sinoite (Si2N2O), H_i-H_i, energetically preferred configuration in each charge state / DD-r²SCAN (remark: not checked against measurements) / lowest principal value of the elastic dipole (positive if it expands the crystal) (charge 0) 3.8 eV / middle principal value of the elastic dipole (positive if it expands the crystal) (charge 0) 4.2 eV / highest principal value of the elastic dipole (positive if it expands the crystal) (charge 0) 6.8 eV
Si(100)-(2×1) slab fully H-capped at the dimers, one H per dimer atom, etch step (*Si)2(*SiH)SiF + HCl(g) → (*Si)2SiClF + *SiH2 (HCl breaking the Si-Si dimer bond), 1.18 nm² surface cell / ωB97M-V//r²SCAN+rVV10 (remark: r2SCAN+rVV10 missed its lab check on barriers) / activation barrier (from the adsorbed state) 1.57 eV / transition-state energy (relative to the separated reactants) 1.33 eV / reverse barrier 2.55 eV / overall barrier (largest rise from any state to a later one) 1.57 eV
the 180° domain wall on (31-40) in wurtzite AlN, an IDB* with a kink every 3½ cells, whose step moves those kinks, at -2% biaxial strain across the polar axis / r²SCAN+rVV10 (remark: not checked against measurements; small changes of the gap are unreliable) / theoretical band gap (of a single domain, on the supercell's k-mesh) 5.26 eV / theoretical band gap (with the walls, on the supercell's k-mesh) 5.18 eV / valence band edge relative to a single domain's 0.06 eV / conduction band edge relative to a single domain's -0.02 eV
Hf0.5Zr0.5O2:Dy (Pca2₁, 6.25% cation-site substitution, 1.56% of O sites vacant for charge balance), stress-free, one Hf15Zr15Dy2O63 SQS, monodomain, 1 = long axis, 3 = polarization direction with fluorite as the nonpolar reference / DFT (PBEsol) (remark: not checked against measurements) / piezoelectric constant d33 -2.3 pm/V / piezoelectric constant d31 -1.6 pm/V / piezoelectric constant d32 -2.7 pm/V / piezoelectric constant d15 -2.5 pm/V / piezoelectric constant d24 8.6 pm/V / piezoelectric constant d33,f of a clamped film (along c) -3.74 pm/V
the aqueous cleavage of the Si-N bond of SiH3-NHSiH3 (a cluster model of hydrogen-rich nitride or polysilazane) by HF, 3 further explicit waters, etchant at 1 mol/L, associative path / r²SCAN-D4/SMD//B3LYP-D4 (remark: this method missed its lab check; ωB97M-V's Si-N barriers are far below those from measured etch rates) / Gibbs energy barrier at 25 °C (largest rise from the reactants or any minimum reached first) 57.5 kJ/mol / log10 of the Eyring rate per bond in s⁻¹ (25 °C, 1 mol/L of etchant) 2.7
the gas-phase reaction Fe(acac)3 + NH3 → Fe(NH2)(acac)2 + Hacac, acac: acetylacetonato / ωB97M-V//PBE0-D3(BJ) (remark: not checked against measurements; a ground state's spin is unsure) / reaction enthalpy at 298 K 96.0 kJ/mol / Gibbs energy of reaction at 298 K and 1 bar 79 kJ/mol / Gibbs energy of reaction at 500 K and 1 bar 65 kJ/mol / Gibbs energy of reaction at 700 K and 1 bar 51 kJ/mol
the gas-phase dissociative ionization e⁻ + GaH(OMe)2 → GaH(OMe)⁺ + OCH3 + 2 e⁻ / CCSD(T)//ωB97X-D3(BJ) (remark: not checked against measurements) / thermochemical threshold energy at 0 K 11.07 eV
ZrO2:Zn (Pca2₁, 3.12% cation-site substitution, 1.56% of O sites vacant for charge balance), (001) film, -2% biaxial strain, Zr31ZnO63 SQS cell, single domain, axis 1 = long axis, axis 3 ∥ P (fluorite reference) / DFT (PBEsol) (remark: not checked against measurements) / elastic constant C11 403 GPa / elastic constant C22 360 GPa / elastic constant C33 385 GPa / elastic constant C23 142 GPa / elastic constant C13 131 GPa / elastic constant C12 182 GPa
ferroelectric orthorhombic HfO2, C_O defect, charge -1, spin 1/2, on the O site with 4 Hf at a mean 2.18 Å, about C1 symmetry, nucleus: O with 4 Hf at 2.14 to 2.25 Å, 2.52 Å from the atom with the most spin / hybrid DFT (HSE06) (remark: the electron may be partly the host's own) / net p spin on the atom (in its PAW sphere) 0.046 electrons
wurtzite-type AlN with zinc substituted on 8.33% and titanium on 8.33% of the cation sites, film orientation (0001), +2% biaxial strain, Al40Zn4Ti4N48 simulation cell, one quasi-random structure / DFT (LDA) (remark: not checked against measurements) / lattice constant a 3.182 Å / lattice constant c 4.870 Å
bond scission of adsorbed SiCl3N(CH3)2 that gives N(CH3)2* and SiCl3* on the Si-terminated (111) surface of CoSi2 / harmonic transition-state theory on optB88-vdW//rev-vdW-DF2 (remark: the same calculation in rev-vdW-DF2 missed its lab check on barriers; only an estimate, as no saddle converged) / log10 of the forward rate constant in s⁻¹ (200 °C) -1.7 / log10 of the forward rate constant in s⁻¹ (300 °C) 0.6 / log10 of the forward rate constant in s⁻¹ (400 °C) 2.2 / log10 of the backward rate constant in s⁻¹ (300 °C, per site at unit coverages) -4.0 / log10 of the reaction probability per collision from the gas (300 °C) -10.7
InN (P6_3mc, hexagonal), I1 stacking fault on (0001), 2% biaxial tensile strain in the plane / LDA on r²SCAN geometries (remark: not checked against measurements) / fault energy 46.5 mJ/m²
Langmuir–Hinshelwood step MoBr4* + AlH2* → AlH2Br* + MoBr3* on Mo(110) / r²SCAN+rVV10//rev-vdW-DF2 (remark: the same calculation in rev-vdW-DF2 missed its lab check; the barrier may be far too high, as the path may not begin at the reactant's lowest pose; only an estimate, as no saddle converged; a reactant or product has no intact minimum) / activation barrier from the separately adsorbed reactants 0.38 eV
monoclinic (P21/c) Hf0.5Zr0.5O2 with Ce on 6.25% of the cation sites, clamped to the polar phase's (111) plane at 0% biaxial strain, in its own lowest orientation, one quasi-random Hf15Zr15Ce2O64 cell / r²SCAN+rVV10 (remark: the monoclinic phase is strongly distorted) / mean Bader charge of Ce 2.42 e / mean Bader charge of Hf 2.73 e / mean Bader charge of Zr 2.69 e / mean Bader charge of O -1.35 e
wurtzite-type ZnO with lithium substituted on 4.17% and indium on 4.17% of the cation sites, zero stress, one Zn44Li2In2O48 SQS supercell, coherent switching path through the planar layered-hexagonal structure / r²SCAN+rVV10 (remark: not checked against measurements) / switching barrier 88.1 meV per formula unit / energy of the reversed state relative to the start, with the dopants left in place 0.5 meV per formula unit / spontaneous polarization (half the charge switched along c) 84.0 μC/cm²
NiCl2(10-14) surface, reaction Ni* + Cl* + HNMe2(g) → Ni(NMe2)* + HCl(g) at a top Ni atom (originally bonded to 5 Cl), 1.44 nm² surface cell / rev-vdW-DF2//r²SCAN+rVV10 (remark: not checked against measurements; its electronic state is in doubt) / reaction energy of the ligand's uptake 0.52 eV
dissociation of adsorbed CH3CH2CH3 into adsorbed CH3CH2CH2 and H on Co(0001) / harmonic transition-state theory on RPBE//rev-vdW-DF2 (remark: the reactant is unbound in this method, so this means little) / log10 of the forward rate constant in s⁻¹ (200 °C) 0.5 / log10 of the forward rate constant in s⁻¹ (300 °C) 2.5 / log10 of the forward rate constant in s⁻¹ (400 °C) 3.9
clean InP(001)-(2×4) with surface heterodimers, neutral As atom on P's site, 2.77 nm² surface cell / RPBE//r²SCAN+rVV10 (remark: r2SCAN+rVV10 missed its lab check) / segregation energy from the seventh atomic layer to the top atomic layer (negative if favourable) -0.29 eV / segregation energy from the seventh atomic layer to the third atomic layer (negative if favourable) -0.10 eV / segregation energy from the seventh atomic layer to the fifth atomic layer (negative if favourable) -0.02 eV
V_O with added F near the a-HfO2/a-InGaZn4O7 interface, 1.8 Å into the a-InGaZn4O7 from interface 1 / hybrid DFT (HSE06) (remark: one site in one model; a lower structure may be missing; not checked against measurements) / binding energy (positive if bound) relative to interstitial F 6.1 Å into the amorphous InGaZn4O7 (Fermi level at the VBM of amorphous InGaZn4O7) 0.96 eV / binding energy (positive if bound) relative to interstitial F 6.1 Å into the amorphous InGaZn4O7 (Fermi level at mid-gap of amorphous InGaZn4O7) 0.96 eV / binding energy (positive if bound) relative to interstitial F 6.1 Å into the amorphous InGaZn4O7 (Fermi level at the CBM of amorphous InGaZn4O7) 0.96 eV
β-ZrF4(100) surface, reaction Zr(NH3)2* + 4 F* → Zr vacancy + ZrF4(NH3)2(g) at a top Zr atom (originally bonded to 6 F), 1.54 nm² surface cell / RPBE//r²SCAN+rVV10 (remark: not checked against measurements) / desorption energy of the etch product 0.60 eV
free-standing (011) slab of polar orthorhombic (Pca21) ZrO2 with 8 cation layers, biaxially strained by +1.5%, bare surfaces, polar axis [001], surface polarity assigned as cut / one-shot HSE06 on r²SCAN+rVV10 orbitals and geometries (remark: not checked against measurements) / energy of the equally strained crystal that it was cut from relative to the bulk monoclinic (P21/c) phase without strain 80.6 meV per cation
tetragonal (P42/nmc) ZrO2 with La on 6.25% of the cation sites and Nb on 6.25% of the cation sites, stress-free, one quasi-random Zr28La2Nb2O64 cell / r²SCAN+rVV10 (remark: this method missed its lab check) / energy relative to the polar Pca21 phase 1.3 meV per formula unit
Cu2O(100) with 5.6 bridging OH per nm² (a model of copper's native oxide), reaction Ru(cymene)(chd) → C16H21Ru* + H* (by C-H scission; Ru(cymene)(chd) = (1,3-cyclohexadiene)(p-cymene)ruthenium), 1.43 nm² cell / rev-vdW-DF2//r²SCAN+rVV10 (remark: not checked against measurements) / reaction energy (from the separated reactants to the adsorbed products) 0.37 eV
ZnInGaO4 (R3m), vacancy on Zn's site, ordered model, charge -2, no free-carrier scattering, averaged over directions / PBEsol (partly with r²SCAN force constants) + T-matrix and Boltzmann transport (remark: the same calculation in r2SCAN missed its lab check on dopants that give free carriers; the defect's scattering is probably a little low; the real, disordered material conducts heat much less well; a lower structure may have been missed; this charge state may not be the stable one) / threshold defect concentration (lowering the lattice thermal conductivity at 300 K by 10%) 2.6e+19 cm⁻³ / threshold defect concentration (lowering the lattice thermal conductivity at 300 K by 50%) 4.7e+20 cm⁻³